DFT results

Sb2O2S (I4/mmm); DFT-HSE06; calculated bandgap 0.7 eV